First-principles data

Ir$_2$Ti$_3$Zr$_3$ in #155 was studied in HSE06 (remark: doubtful: it includes the strain energy of another functional's geometry), where its energy of mixing from Ti3Ir and Zr3Ir in the Pm-3n structure equals 36.84 meV/atom.